DFT results

formula & space group & theory & C44 [GPa] & C55 [GPa] & C66 [GPa] & C15 [GPa] & C25 [GPa] & C35 [GPa] \\
\hline
ordered LaSn0.25Si0.75 & No. 8 & DFT-r2SCAN & 61.2 & 46.7 & 41.5 & 3.8 & -4.0 & -1.7 \\